| Crystal | Space group | Case | Theory | Remark | Result | measured |
|---|---|---|---|---|---|---|
| Ca2AuBi | Fm-3m | -1.5% biaxial strain in the (001) plane | SOGGA | - | atomic volume 25 Å^3/atom | - |
| AgMgBi | C2/m | - | MACE-MPA-0 (machine-learned potential) | - | formation energy from the elements -0.1 eV atom⁻¹ | - |
| Ti3CuAl2 | P3m1 | - | EAM (force field) | - | B_0 81 GPa | - |
| LaAuSi | P63mc | - | DFT-HSE06 | - | formation energy from the elements -0.9 eV atom⁻¹ | - |
| TaMo4W | Amm2 | - | RPA@r2SCAN | - | formation energy from the elements -0.1 eV atom⁻¹ | - |
| Ti6IrBi | Pm-3 | - | DFT-r2SCAN | - | lowest zone-centre optic mode frequency (negative when imaginary) 96.60 cm-1 | - |
| ZnSiO3 | R3c | - | r2SCAN+D3(BJ)-ATM | - | formation energy from the elements -2.3 eV atom⁻¹ | ZnSiO3 (phase not stated): formation enthalpy = -1260 kJ/mol (298 K) |
| KZn2AlS4 | I-42m | - | PET-MAD-S 1.6 (machine-learned potential) | - | Hill-averaged shear modulus G_H 15.21 GPa; aggregate Young's modulus Y (VRH) 41.33 GPa; highest Gamma-point phonon wavenumber of the calculated cell 453.8 cm-1; VRH Poisson's ratio 0.359; longitudinal sound velocity v_l (polycrystalline) 4.766 km s⁻¹; shear sound speed (polycrystalline) 2.235 km s⁻¹ | - |
| Ti3PdAg2 | P4/mmm | - | DFT-PBEsol | - | magnetization M 0.1 μB per atom | - |
| Na2HgBr2I2 | P1 | at the lattice parameters of Ag2HgBr2I2 | DFT-r2SCAN | without LO-TO splitting | highest Γ-point phonon frequency 194 cm-1 | - |
| Ru5Ni | P-6m2 | uniaxially strained by +3.6% along [1-100] | DFT-HSE06 | - | density of electronic states g(E) within roughly 0.2 eV on either side of the Fermi level 0.679 states/eV per atom; energy difference ΔE with respect to the unstrained lattice 23.58 meV atom⁻¹; σ_uniaxial (tensile > 0) 16.15 GPa | - |
| hcp Ag | P63/mmc | -1% biaxial strain in the (11-20) plane | EAM (force field) | - | lowest zone-centre optic mode frequency (negative when imaginary) 79.58 cm-1 | - |
| YCd2PO6 | R-3 | - | DFT-r2SCAN | - | lowest zone-centre optic mode frequency (negative when imaginary) 71.39 cm-1 | - |
| Nb3Ru4Cu | I4/mmm | - | DFT-HSE06 | - | formation energy from the elements -0.4 eV atom⁻¹ | - |
| TaPd | P4/nmm | uniaxial ε_[100] = +1.6%, ε_⊥ = 0 | DFT-HSE06 | - | calculated E_gap 0.0 eV | - |
| HfTaAl | Ima2 | - | r2SCAN+D3(BJ)-ATM+SOC | - | formation energy from the elements -0.3 eV atom⁻¹ | - |
| ordered Sn0.5Si0.5As | I-42d | - | DFT-r2SCAN | - | lowest zone-centre optic mode frequency (negative when imaginary) 48.15 cm-1 | - |
| NbW3 | Fm-3m | - | DFT-PBEsol | - | elastic tensor component C44 117.3 GPa; VRH Poisson's ratio 0.304; longitudinal sound velocity v_l (polycrystalline) 5.275 km s⁻¹; shear sound speed (polycrystalline) 2.798 km s⁻¹; Debye temperature from elastic constants 369.1 K | - |
| Ti3VC4 | Pm-3m | - | DFT-HSE06 | doubtful: it includes the strain energy of another functional's geometry | formation energy from the elements -0.9 eV atom⁻¹ | - |
| InGa2BSb3P | Cm | - | DFT-PBEsol | - | lowest zone-centre optic mode frequency (negative when imaginary) 28.47 cm-1 | - |
| Na2GeBr2Cl2 | Cmmm | - | DFT-HSE06 | - | calculated E_gap 3.7 eV | - |
| ordered Mg0.75Zn0.25O | Cmmm | - | DFT-HSE06 | - | calculated E_gap 5.3 eV | - |
| Ti5Nb | Cmmm | - | DFT-r2SCAN | - | density of electronic states g(E) within roughly 0.2 eV on either side of the Fermi level 1.814 states/eV per atom | - |
| La2AgIn3 | P3m1 | - | HISS | - | B_0 60 GPa | - |